BiSb3Te6 in Cm, hole carriers; HSE06+SOC; thermoelectric power at 900 K and a carrier density of 1e+21 cm⁻³ 78 uV/K
SnSiP3 in Pnma, hole carriers; r2SCAN+SOC (remark: The undoped crystal's own electrons and holes change the coefficient by 10 μV/K or more up to 10²¹ per cm³ at 300 K, up to 10²¹ at 600 K and up to 10²¹ at 900 K, and the second set's often at heavier doping and lower temperature too. Those values, of which some even have their sign reversed, hang on the overlap, and on giving electrons and holes the same relaxation time. r2SCAN can close a real gap. HSE06 gives these bands no gap); thermoelectric power at 900 K and a carrier density of 1e+18 cm⁻³ -3 uV/K; thermoelectric power at 900 K and a carrier density of 1e+19 cm⁻³ -3 uV/K